Simulation summary

Task: estimate the DD-PBE0 + transition-state theory with r2SCAN prefactors result for vacant O site in amorphous In–Ga–Zn oxide (In:Ga:Zn = 2:3:1) (site-averaged) (remark: a learned potential made the glass; not checked against measurements; in r2SCAN it would probably ionise first at most sites; a larger cell would probably lower r2SCAN's barrier at most sites).
Answer: common logarithm of the vacancy jump frequency in s⁻¹ over the lowest barrier, charge state 0, at 100 °C -12.4, common logarithm of the vacancy jump frequency in s⁻¹ over the lowest barrier, charge state 0, at 250 °C -4.9 and common logarithm of the vacancy jump frequency in s⁻¹ over the lowest barrier, charge state 0, at 400 °C -0.7

Q: What does HISS + transition-state theory with r2SCAN prefactors give for a doubly H-occupied O vacancy in amorphous In2O3 (site-averaged) (remark: a learned potential made the glass; not checked against measurements; in r2SCAN it would probably ionise first at some sites)?
A: The log10 rate constant (s⁻¹) for the lowest-barrier conversion of two metal-bound H into one metal-bound H and a hydroxyl, q = 0, T = 100 °C is -4.7, the log10 rate constant (s⁻¹) for the lowest-barrier conversion of two metal-bound H into one metal-bound H and a hydroxyl, q = 0, T = 250 °C is 0.4 and the log10 rate constant (s⁻¹) for the lowest-barrier conversion of two metal-bound H into one metal-bound H and a hydroxyl, q = 0, T = 400 °C is 3.3.